Relaxed structures from a DFT study of these cases:
- interstitial O in NbSi2 (P6222)
- interstitial O next to a vacancy of Nb in NbSi2 (P6222)
- off-center O on Si's site in NbSi2 (P6222)

They can include metastable forms and reference structures, such as a clean host or a free molecule. Learned potentials proposed many of the starting structures, and made any amorphous part.

A periodic cell (Nb81OSi161), relaxed in r2SCAN:
243
Lattice="14.3803 0 0 -7.1902 12.4537 0 0 0 19.755" pbc="T T T"
Si 1.17 0.651 1.025
Nb 3.604 2.077 1.045
Si 1.263 3.517 1.021
Si 5.912 0.668 1.118
Si 10.722 0.656 1.093
Nb 8.392 2.077 1.098
Nb 13.171 2.07 1.059
Si 6.054 3.498 1.095
Si 10.845 3.487 1.095
Si -1.24 4.802 1.099
Si 3.511 4.772 1.146
Si 8.335 4.812 1.102
Nb -3.585 6.22 1.102
Nb 1.206 6.24 1.092
Nb 5.993 6.228 1.096
Si -1.137 7.639 1.098
Si 3.654 7.64 1.102
Si 8.445 7.639 1.097
Si -3.654 8.963 1.1
Si 1.14 8.962 1.098
Si 5.935 8.957 1.097
Nb -1.206 10.379 1.105
Nb 3.594 10.38 1.096
Nb 8.384 10.368 1.089
Si -3.535 11.803 1.102
Si 1.248 11.799 1.1
Si 6.032 11.784 1.09
Si -0.056 1.187 3.156
Nb 7.18 0.008 3.295
Nb 2.372 0.076 3.276
Si 9.584 1.316 3.292
Si 4.716 1.421 3.306
Si 7.185 2.827 3.292
Si 12.015 2.809 3.295
Nb 0.045 4.095 3.275
Nb 9.598 4.145 3.291
Nb 4.824 4.158 3.298
Si -2.373 5.439 3.289
Si 2.415 5.424 3.301
Si 7.188 5.456 3.298
Si 0.012 6.964 3.292
Si 4.791 6.971 3.293
Si 9.595 6.982 3.292
Nb -2.394 8.301 3.286
Nb 2.396 8.286 3.295
Nb 7.193 8.298 3.292
Si -4.796 9.616 3.288
Si -0.001 9.618 3.295
Si 4.788 9.61 3.291
Si 2.387 11.134 3.291
Si 7.207 11.119 3.295
Si -2.418 11.172 3.29
Nb 4.776 12.435 3.3
O 1.295 2.158 3.553
Si 3.674 0.674 5.497
Si 8.446 0.662 5.489
Si 13.262 0.671 5.475
Nb 6.013 2.074 5.501
Nb 10.789 2.072 5.482
Si -1.244 3.481 5.494
Si 3.527 3.495 5.454
Si 8.336 3.494 5.486
Si 1.298 4.811 5.48
Si 6.047 4.805 5.5
Si 10.85 4.807 5.486
Nb -1.193 6.225 5.481
Nb 8.397 6.228 5.487
Nb 3.605 6.253 5.502
Si -3.639 7.641 5.485
Si 1.137 7.646 5.488
Si 5.94 7.645 5.486
Si -1.149 8.963 5.485
Si 3.655 8.964 5.492
Si 8.453 8.96 5.487
Nb -3.593 10.378 5.481
Nb 1.191 10.383 5.489
Nb 5.992 10.386 5.485
Si -6.05 11.798 5.495
Si -1.258 11.802 5.487
Si 3.532 11.794 5.497
Nb 1.207 2.089 5.598
Si 1.138 0.647 7.718
Si 5.933 0.659 7.689
Si 10.734 0.663 7.686
Nb -1.177 2.077 7.693
Nb 3.585 2.074 7.697
Nb 8.393 2.077 7.685
Si 1.267 3.509 7.722
Si 6.05 3.495 7.688
Si 10.851 3.491 7.681
Si -1.246 4.81 7.682
Si 3.556 4.798 7.661
Si 8.336 4.811 7.682
Nb -3.591 6.224 7.681
Nb 1.208 6.232 7.685
Nb 5.999 6.232 7.687
Si -1.136 7.642 7.681
Si 8.451 7.642 7.683
Si 3.656 7.65 7.691
Si -3.653 8.963 7.681
Si 1.143 8.965 7.683
Si 5.942 8.968 7.684
Nb -1.198 10.38 7.682
Nb 3.601 10.383 7.687
Nb 8.387 10.376 7.685
Si -3.537 11.798 7.684
Si 1.259 11.796 7.685
Si 6.05 11.799 7.688
Nb 7.191 0.001 9.879
Si -0.003 1.316 9.893
Si 4.795 1.318 9.883
Si 9.59 1.318 9.877
Si 2.404 2.84 9.893
Si 7.192 2.834 9.877
Si 11.988 2.833 9.881
Nb 9.591 4.149 9.877
Nb -0.001 4.158 9.89
Nb 4.799 4.156 9.882
Si -2.393 5.47 9.876
Si 2.407 5.473 9.875
Si 7.195 5.468 9.879
Si 0.002 6.986 9.877
Si 4.796 6.986 9.881
Si 9.591 6.984 9.877
Nb -2.395 8.303 9.877
Nb 2.398 8.304 9.879
Nb 7.194 8.303 9.878
Si -4.791 9.619 9.878
Si 0.001 9.622 9.878
Si 4.796 9.62 9.88
Si -2.396 11.135 9.878
Si 2.397 11.138 9.879
Si 7.189 11.135 9.88
Nb -4.789 12.45 9.889
Nb 4.792 12.45 9.885
Si 3.656 0.659 12.075
Si 8.446 0.66 12.073
Si 13.24 0.657 12.074
Nb 1.201 2.077 12.077
Nb 5.994 2.077 12.074
Nb 10.785 2.077 12.072
Si -1.258 3.495 12.074
Si 3.541 3.497 12.075
Si 8.333 3.493 12.072
Si 1.261 4.815 12.073
Si 6.054 4.812 12.074
Si 10.844 4.812 12.072
Nb -1.197 6.228 12.072
Nb 3.598 6.23 12.075
Nb 8.391 6.227 12.073
Si -3.651 7.644 12.071
Si 1.141 7.646 12.073
Si 5.937 7.644 12.074
Si -1.141 8.962 12.072
Si 3.652 8.962 12.074
Si 8.448 8.96 12.072
Nb -3.594 10.378 12.073
Nb 1.198 10.38 12.074
Nb 5.992 10.377 12.074
Si -6.05 11.793 12.074
Si -1.254 11.795 12.073
Si 3.535 11.795 12.074
Si 1.141 0.657 14.264
Si 5.934 0.659 14.267
Si 10.724 0.659 14.265
Nb -1.201 2.077 14.262
Nb 3.594 2.076 14.265
Nb 8.387 2.077 14.268
Si 1.254 3.497 14.264
Si 6.05 3.494 14.268
Si 10.84 3.494 14.266
Si -1.259 4.813 14.264
Si 3.538 4.813 14.268
Si 8.331 4.81 14.267
Nb -3.596 6.228 14.267
Nb 1.198 6.231 14.266
Nb 5.991 6.227 14.269
Si -1.142 7.645 14.267
Si 3.652 7.645 14.268
Si 8.446 7.643 14.267
Si -3.653 8.961 14.267
Si 1.139 8.963 14.268
Si 5.933 8.96 14.267
Nb -1.199 10.378 14.268
Nb 3.593 10.379 14.268
Nb 8.388 10.376 14.266
Si -3.537 11.793 14.267
Si 1.255 11.796 14.268
Si 6.047 11.794 14.265
Si -0.009 1.309 16.443
Si 2.399 2.844 16.448
Nb 2.394 -0.001 16.456
Si 4.792 1.316 16.461
Si 9.581 1.315 16.462
Si 7.186 2.831 16.463
Si 11.98 2.83 16.457
Nb 9.585 4.148 16.462
Nb -0.003 4.152 16.454
Nb 4.794 4.154 16.46
Si -2.4 5.467 16.461
Si 2.396 5.475 16.462
Si 7.189 5.468 16.464
Si -0.001 6.986 16.46
Si 4.79 6.982 16.467
Si 9.586 6.984 16.462
Nb -2.398 8.302 16.462
Nb 2.395 8.302 16.463
Nb 7.187 8.3 16.461
Si -4.794 9.618 16.461
Si -0.004 9.621 16.464
Si 4.789 9.617 16.462
Si -2.397 11.136 16.464
Si 2.392 11.134 16.462
Si 7.185 11.128 16.454
Nb 4.787 12.449 16.456
Nb -0.002 12.452 16.461
Si 13.237 0.647 18.637
Si 3.645 0.661 18.649
Nb 1.186 2.075 18.61
Si -1.26 3.495 18.637
Si 3.528 3.494 18.644
Si -6.055 11.782 18.641
Si 8.44 0.66 18.658
Nb 5.976 2.075 18.665
Nb 10.781 2.074 18.651
Si 8.328 3.495 18.66
Si 1.241 4.815 18.654
Si 6.043 4.81 18.66
Si 10.841 4.809 18.658
Nb -1.202 6.23 18.654
Nb 3.59 6.223 18.668
Nb 8.39 6.223 18.658
Si -3.651 7.641 18.66
Si 1.139 7.649 18.655
Si 5.934 7.64 18.656
Si -1.146 8.964 18.66
Si 3.649 8.957 18.66
Si 8.446 8.956 18.653
Nb -3.598 10.377 18.658
Nb 1.191 10.382 18.658
Nb 5.99 10.371 18.653
Si -1.258 11.8 18.664
Si 3.531 11.793 18.655

A periodic cell (Nb81OSi161), relaxed in r2SCAN:
243
Lattice="14.3803 0 0 -7.1902 12.4537 0 0 0 19.755" pbc="T T T"
Si 1.14 3.548 0.979
Si 1.133 0.639 1.099
Si 5.887 0.688 1.123
Si 10.719 0.66 1.098
Nb 8.38 2.079 1.1
Nb 13.16 2.058 1.089
Si 6.046 3.497 1.11
Si 10.836 3.488 1.099
Si -1.248 4.796 1.103
Si 8.329 4.812 1.102
Si 3.597 4.877 1.111
Nb -3.59 6.222 1.102
Nb 1.192 6.235 1.081
Nb 5.99 6.233 1.098
Si -1.144 7.648 1.093
Si 8.45 7.637 1.1
Si 3.658 7.656 1.093
Si -3.651 8.96 1.097
Si 1.135 8.975 1.098
Si 5.936 8.966 1.1
Nb -1.2 10.388 1.099
Nb 3.593 10.386 1.095
Nb 8.383 10.368 1.103
Si -3.542 11.803 1.105
Si 1.245 11.801 1.101
Si 6.043 11.788 1.097
Nb 3.528 2.116 1.161
O 1.922 3.089 2.403
Nb 7.177 0.006 3.293
Si 0.038 1.304 3.298
Si 9.585 1.317 3.293
Si 4.706 1.367 3.338
Si 7.175 2.827 3.298
Si 11.998 2.825 3.291
Nb 0.051 4.105 3.292
Nb 4.82 4.166 3.306
Nb 9.595 4.15 3.295
Si -2.376 5.45 3.287
Si 7.175 5.451 3.304
Si 2.408 5.583 3.284
Si 0.003 6.987 3.286
Si 4.801 6.996 3.289
Si 9.589 6.974 3.294
Nb -2.393 8.296 3.291
Nb 2.397 8.307 3.287
Nb 7.191 8.3 3.293
Si -4.793 9.606 3.292
Si -0.004 9.624 3.294
Si 4.791 9.624 3.29
Si -2.397 11.142 3.294
Si 2.39 11.139 3.292
Si 7.178 11.128 3.295
Nb -4.804 12.369 3.299
Nb 4.794 12.447 3.291
Si 13.241 0.649 5.482
Si 3.609 0.698 5.473
Si 8.445 0.657 5.488
Nb 1.185 2.069 5.519
Nb 5.998 2.071 5.503
Nb 10.786 2.078 5.487
Si 3.539 3.449 5.473
Si -1.244 3.488 5.473
Si 8.339 3.487 5.489
Si 1.292 4.777 5.455
Si 6.048 4.803 5.506
Si 10.85 4.809 5.489
Nb -1.18 6.214 5.476
Nb 3.617 6.227 5.483
Nb 8.395 6.22 5.487
Si -3.647 7.637 5.485
Si 1.141 7.644 5.479
Si 5.942 7.642 5.493
Si -1.143 8.959 5.484
Si 3.655 8.953 5.49
Si 8.444 8.954 5.491
Nb -3.6 10.375 5.483
Nb 1.191 10.382 5.489
Nb 5.982 10.368 5.492
Si -6.061 11.783 5.496
Si -1.261 11.797 5.489
Si 3.537 11.794 5.488
Si 1.152 0.658 7.679
Si 5.935 0.652 7.689
Si 10.732 0.657 7.682
Nb -1.184 2.07 7.673
Nb 3.604 2.068 7.702
Nb 8.394 2.073 7.687
Si 1.269 3.485 7.683
Si 6.055 3.489 7.691
Si 10.85 3.491 7.68
Si -1.245 4.804 7.674
Si 3.553 4.786 7.659
Si 8.335 4.809 7.684
Nb -3.59 6.223 7.682
Nb 1.208 6.218 7.667
Nb 5.995 6.225 7.69
Si -1.137 7.636 7.678
Si 3.653 7.638 7.685
Si 8.449 7.638 7.684
Si -3.65 8.959 7.682
Si 1.145 8.956 7.68
Si 5.937 8.957 7.688
Nb -1.194 10.371 7.682
Nb 3.598 10.375 7.683
Nb 8.389 10.371 7.687
Si -3.533 11.796 7.675
Si 1.257 11.792 7.684
Si 6.048 11.791 7.683
Si 0.003 1.315 9.875
Si 4.799 1.313 9.887
Si 9.591 1.315 9.878
Si 2.4 2.836 9.881
Si 7.194 2.83 9.881
Si 11.991 2.828 9.875
Nb 0.004 4.15 9.874
Nb 9.592 4.147 9.877
Nb 4.798 4.15 9.88
Si -2.39 5.465 9.873
Si 2.406 5.468 9.869
Si 7.196 5.464 9.882
Si 0.005 6.979 9.87
Si 4.795 6.982 9.88
Si 9.592 6.982 9.878
Nb -2.392 8.298 9.876
Nb 2.399 8.299 9.876
Nb 7.194 8.3 9.88
Si -4.789 9.617 9.879
Si 0.003 9.616 9.877
Si 4.796 9.618 9.878
Si -2.396 11.132 9.877
Si 2.399 11.134 9.878
Si 7.191 11.135 9.879
Nb -4.791 12.451 9.879
Nb 0.003 12.451 9.881
Nb 4.794 12.451 9.879
Si 3.653 0.658 12.076
Si 8.447 0.66 12.075
Si 13.241 0.658 12.071
Nb 1.199 2.075 12.071
Nb 5.993 2.077 12.077
Nb 10.787 2.076 12.071
Si -1.253 3.492 12.069
Si 3.54 3.492 12.072
Si 8.334 3.492 12.074
Si 1.259 4.812 12.067
Si 6.052 4.81 12.075
Si 10.846 4.81 12.071
Nb -1.196 6.228 12.069
Nb 3.596 6.228 12.073
Nb 8.391 6.226 12.074
Si -3.65 7.645 12.072
Si 1.141 7.646 12.069
Si 5.935 7.643 12.073
Si -1.141 8.963 12.071
Si 3.653 8.962 12.071
Si 8.448 8.961 12.074
Nb -3.594 10.378 12.075
Nb 1.198 10.38 12.073
Nb 5.992 10.378 12.073
Si -6.049 11.795 12.073
Si -1.256 11.795 12.074
Si 3.537 11.795 12.072
Si 1.142 0.66 14.269
Si 5.93 0.662 14.273
Si 10.724 0.66 14.266
Nb -1.2 2.076 14.264
Nb 3.594 2.077 14.269
Nb 8.385 2.077 14.271
Si 1.256 3.494 14.263
Si 6.047 3.495 14.274
Si 10.839 3.493 14.266
Si -1.26 4.811 14.261
Si 3.541 4.809 14.264
Si 8.329 4.81 14.269
Nb -3.597 6.228 14.266
Nb 1.195 6.23 14.261
Nb 5.992 6.228 14.268
Si -1.145 7.646 14.265
Si 3.654 7.647 14.264
Si 8.446 7.644 14.268
Si -3.654 8.962 14.269
Si 1.137 8.963 14.265
Si 5.935 8.962 14.267
Nb -5.992 10.379 14.268
Nb -1.202 10.381 14.27
Nb 3.594 10.38 14.266
Si -3.541 11.797 14.272
Si 1.252 11.797 14.269
Si 6.048 11.796 14.267
Nb -0.007 4.157 16.447
Si 2.404 5.479 16.441
Nb 2.394 0.005 16.47
Nb 7.186 0.004 16.467
Nb 11.979 0.001 16.46
Si -0.006 1.318 16.456
Si 4.785 1.325 16.474
Si 9.582 1.318 16.464
Si 2.395 2.842 16.461
Si 7.182 2.833 16.47
Si 11.977 2.832 16.457
Nb 9.582 4.15 16.465
Nb 4.788 4.154 16.469
Si -2.4 5.47 16.461
Si 7.187 5.469 16.465
Si -0.005 6.987 16.456
Si 4.796 6.99 16.46
Si 9.587 6.986 16.463
Nb -2.399 8.305 16.462
Nb 2.396 8.306 16.457
Nb 7.19 8.305 16.462
Si -4.793 9.622 16.465
Si -0.004 9.624 16.463
Si 4.792 9.623 16.459
Si -2.4 11.144 16.469
Si 2.393 11.138 16.462
Si 7.189 11.138 16.462
Nb 1.189 2.076 18.646
Si -1.264 3.49 18.645
Si 1.266 4.845 18.601
Nb 3.592 6.238 18.65
Si 1.135 7.659 18.646
Si 3.631 0.687 18.687
Si 8.437 0.665 18.662
Si 13.237 0.655 18.653
Nb 5.971 2.09 18.673
Nb 10.782 2.078 18.657
Si 3.51 3.506 18.688
Si 8.326 3.496 18.662
Si 6.046 4.812 18.662
Si 10.84 4.813 18.658
Nb -1.194 6.225 18.656
Nb 8.391 6.227 18.657
Si -3.652 7.646 18.659
Si 5.936 7.647 18.656
Si -1.149 8.969 18.656
Si 3.65 8.968 18.654
Si 8.446 8.96 18.659
Nb -3.599 10.387 18.661
Nb 1.192 10.384 18.658
Nb 5.988 10.376 18.655
Si -6.056 11.791 18.662
Si -1.261 11.812 18.668
Si 3.533 11.799 18.656
